Computed values

a-Te₄₅Ge₃₄S₂₁ by r2SCAN+rVV10 (remark: a learned potential made the glass) => mass density (ρ) 4.732 g/cc, Young's modulus 21.253 GPa, mean coordination 2.717, mean nearest-neighbour bond distance 2.534 Å, formation energy -0.036 eV/atom
a-Al₂O₃-SiO₂-ZrO₂ (molar ratio 33.3:50.7:16) by r2SCAN+rVV10 (remark: a learned potential made the glass) => mass density (ρ) 3.02 g/cc
a-Se₄₆S₂₉Ge₂₅ by r2SCAN+rVV10 (remark: a learned potential made the glass) => mass density (ρ) 3.543 g/cc, Young's modulus 13.470 GPa, mean coordination 2.500, mean nearest-neighbour bond distance 2.309 Å, formation energy -0.159 eV/atom
amorphous Zr39Al34Ti27 oxide by r2SCAN+rVV10 (remark: a learned potential made the glass) => mass density (ρ) 4.388 g/cc, Young's modulus 130.526 GPa, mean cation coordination number 5.613, mean nearest-neighbour bond distance 1.990 Å, formation energy -3.410 eV/atom
Co₅₇Cr₃₀B₁₃ metallic glass by r2SCAN (remark: a learned potential made the glass) => mass density (ρ) 7.77 g/cc
amorphous Si42Mg26Al25Ta7 oxide by a learned potential => mass density (ρ) 3.047 g/cc, number density of atoms 76.084 atoms/nm³, mean cation coordination number 4.386
a-ZnO-Ga₂O₃ (molar ratio 86.4:13.6) by r2SCAN+rVV10 (remark: a learned potential made the glass) => mass density (ρ) 5.37 g/cc
amorphous Si81La14Al5 oxynitride with 19% N by r2SCAN+rVV10 (remark: a learned potential made the glass) => mass density (ρ) 3.22 g/cc
a-As₃₈Se₃₇Te₂₅ by r2SCAN+rVV10 (remark: a learned potential made the glass) => mass density (ρ) 4.850 g/cc, Young's modulus 16.388 GPa, mean coordination 2.403, mean nearest-neighbour bond distance 2.520 Å, formation energy 0.026 eV/atom
a-Se₉₃Ge₇ by r2SCAN+rVV10 (remark: a learned potential made the glass) => mass density (ρ) 4.181 g/cc, Young's modulus 11.911 GPa, mean coordination 2.140, mean nearest-neighbour bond distance 2.364 Å, formation energy 0.029 eV/atom
amorphous La54Y24Al22 oxynitride with 39% N by r2SCAN+rVV10 (remark: a learned potential made the glass) => mass density (ρ) 5.48 g/cc
a-Al₂O₃-Ta₂O₅-TiO₂ (molar ratio 66:22.6:11.3) by r2SCAN+rVV10 (remark: a learned potential made the glass) => mass density (ρ) 4.888 g/cc, Young's modulus 135.350 GPa, mean cation coordination number 4.995, mean nearest-neighbour bond distance 1.870 Å, formation energy -3.160 eV/atom
a-In₂O₃-GeO₂ (molar ratio 65.3:34.7) by r2SCAN+rVV10 (remark: a learned potential made the glass) => mass density (ρ) 6.386 g/cc, Young's modulus 98.377 GPa, mean cation coordination number 5.434, mean nearest-neighbour bond distance 2.095 Å, formation energy -1.779 eV/atom
amorphous Ta54Hf25Zr21 oxide by r2SCAN+rVV10 (remark: a learned potential made the glass) => mass density (ρ) 7.63 g/cc
a-Al₂O₃-TiO₂-TeO₂ (molar ratio 56.2:23.4:20.3) by r2SCAN+rVV10 (remark: a learned potential made the glass) => mass density (ρ) 3.71 g/cc
amorphous Sb37Ge31Se32 by r2SCAN+rVV10 (remark: a learned potential made the glass) => mass density (ρ) 5.35 g/cc
a-SiO₂-La₂O₃-BaO (molar ratio 77.5:15.6:6.9) by r2SCAN+rVV10 (remark: a learned potential made the glass) => mass density (ρ) 3.904 g/cc, Young's modulus 72.170 GPa, mean cation coordination number 5.120, mean nearest-neighbour bond distance 2.086 Å, formation energy -3.235 eV/atom
a-Al₀.₇₇Si₀.₂₃O₀.₆₅N₀.₆₅ by r2SCAN+rVV10 (remark: a learned potential made the glass) => mass density (ρ) 3.12 g/cc
a-Al₀.₅Si₀.₅O₁.₁₃N₀.₄₂ by a learned potential => mass density (ρ) 2.767 g/cc, number density of atoms 82.451 atoms/nm³, mean cation coordination number 4.146
amorphous Ti69Nb17Ge14 oxide by r2SCAN+rVV10 (remark: a learned potential made the glass) => mass density (ρ) 4.078 g/cc, Young's modulus 101.020 GPa, mean cation coordination number 5.381, mean nearest-neighbour bond distance 1.920 Å, formation energy -2.988 eV/atom
amorphous Al3O3N by r2SCAN+rVV10 (remark: a learned potential made the glass) => ρ 3.16 g/cc
a-HfO₂-Ta₂O₅-La₂O₃ (molar ratio 88.9:8.3:2.8) by r2SCAN+rVV10 (remark: a learned potential made the glass) => mass density (ρ) 9.09 g/cc
amorphous Ge39Sb21Se24S16 by r2SCAN+rVV10 (remark: a learned potential made the glass) => mass density (ρ) 4.826 g/cc, Young's modulus 35.001 GPa, mean coordination 3.003, mean nearest-neighbour bond distance 2.515 Å, formation energy -0.078 eV/atom
a-SiO₂-BaO (molar ratio 70:30) by r2SCAN+rVV10 (remark: a learned potential made the glass) => mass density (ρ) 3.481 g/cc, Young's modulus 53.766 GPa, mean cation coordination number 5.036, mean nearest-neighbour bond distance 2.157 Å, formation energy -3.109 eV/atom
amorphous La₂O₃-doped Al₂O₃ (10 mol% La₂O₃) by r2SCAN+rVV10 (remark: a learned potential made the glass) => mass density (ρ) 3.648 g/cc, Young's modulus 143.664 GPa, mean cation coordination number 4.833, mean nearest-neighbour bond distance 1.919 Å, formation energy -3.291 eV/atom
non-crystalline silicon aluminum boron oxynitride (Al/(Si+Al+B) = 0.11, B/(Si+Al+B) = 0.07, N/(N+O) = 0.8) by r2SCAN+rVV10 (remark: a learned potential made the glass) => mass density (ρ) 2.908 g/cc, Young's modulus 218.336 GPa, mean cation coordination number 3.931, mean nearest-neighbour bond distance 1.725 Å, formation energy -1.401 eV/atom
a-Li₂O-Al₂O₃-SiO₂ (molar ratio 26.7:26:47.3) by r2SCAN+rVV10 (remark: a learned potential made the glass) => mass density (ρ) 2.560 g/cc, Young's modulus 91.162 GPa, mean cation coordination number 4.080, mean nearest-neighbour bond distance 1.820 Å, formation energy -2.945 eV/atom
a-SnO₂-ZnO (33 mol% ZnO, balance SnO₂) by r2SCAN+rVV10 (remark: a learned potential made the glass) => mass density (ρ) 6.31 g/cc
Co₇₀Fe₁₈P₁₂ metallic glass by r2SCAN (remark: a learned potential made the glass) => mass density (ρ) 8.197 g/cc, mean coordination 12.355, mean nearest-neighbour bond distance 2.508 Å, formation energy -0.037 eV/atom
amorphous La53Ti33Si14 oxide by r2SCAN+rVV10 (remark: a learned potential made the glass) => mass density (ρ) 5.152 g/cc, Young's modulus 82.606 GPa, mean cation coordination number 6.193, mean nearest-neighbour bond distance 2.266 Å, formation energy -3.556 eV/atom
a-Si₀.₆₉Ca₀.₂₆Y₀.₀₅O₀.₄₇N₀.₈₃ by r2SCAN+rVV10 (remark: a learned potential made the glass) => mass density (ρ) 3.055 g/cc, Young's modulus 141.741 GPa, mean cation coordination number 4.621, mean nearest-neighbour bond distance 2.012 Å, formation energy -1.916 eV/atom
a-Se₈₂Ga₉S₉ by r2SCAN+rVV10 (remark: a learned potential made the glass) => mass density (ρ) 4.15 g/cc